Ru$_{2}$LaSiAs (I4mm), biaxially strained by +0.5% in the (001) plane / r²SCAN / near-Fermi-level density of states (DOS, window half-width ≈ 0.2 eV) 0.417 states/eV per atom / energy difference ΔE with respect to the unstrained lattice 0.838 meV atom⁻¹ / half-trace of the in-plane stress tensor (compression negative) 1.531 GPa
ordered Ta$_{0.5}$Nb$_{0.5}$Ru$_{3}$ (P4/mmm) / r²SCAN / near-Fermi-level density of states (DOS, window half-width ≈ 0.2 eV) 1.091 states/eV per atom
Ag2CuAl3 (Pm) / r²SCAN / near-Fermi-level density of states (DOS, window half-width ≈ 0.2 eV) 0.295 states/eV per atom / free-carrier plasma energy averaged over all directions 6.241 eV / ⟨ρλ⟩ (orientational average) 12.38 10⁻¹⁶ Ω m²
MgHf2C (P63/mmc), on the lattice of MgTi2C / r2SCAN-L / near-Fermi-level density of states (DOS, window half-width ≈ 0.2 eV) 0.735 states/eV per atom
CoN (F-43m), at 6 GPa / PBEsol / near-Fermi-level density of states (DOS, window half-width ≈ 0.2 eV) 0.692 states/eV per atom / mean Fermi speed 5.120 10⁵ m/s
AgAl$_{2}$BaSi (I4mm) / r2SCAN+SOC / near-Fermi-level density of states (DOS, window half-width ≈ 0.2 eV) 0.271 states/eV per atom
TiMo2Mn (F-43m), on the lattice of WMo2Mn / r²SCAN / near-Fermi-level density of states (DOS, window half-width ≈ 0.2 eV) 0.756 states/eV per atom / mean Fermi speed 3.924 10⁵ m/s
BaNiAs2 (Cmcm) / HSE06 / near-Fermi-level density of states (DOS, window half-width ≈ 0.2 eV) 0.288 states/eV per atom
AuV (P4/nmm), fixed TiAu cell / PBEsol / near-Fermi-level density of states (DOS, window half-width ≈ 0.2 eV) 1.077 states/eV per atom / mean Fermi speed 2.441 10⁵ m/s / spin polarisation of the electronic states near the Fermi level 14.19 % / maximum local spin moment 0.584 Bohr magnetons
La2PtSe (P4/mmm) / LDA / near-Fermi-level density of states (DOS, window half-width ≈ 0.2 eV) 1.097 states/eV per atom / mean Fermi speed 3.645 10⁵ m/s
SnGe$_{2}$ (P-3m1), +1% biaxial (0001) strain at constant perpendicular cell length / rVV10 / near-Fermi-level density of states (DOS, window half-width ≈ 0.2 eV) 0.071 states/eV per atom
Ga$_{3}$AgSc$_{2}$ (Pmm2), at p = 12 GPa / HSE06 / near-Fermi-level density of states (DOS, window half-width ≈ 0.2 eV) 0.399 states/eV per atom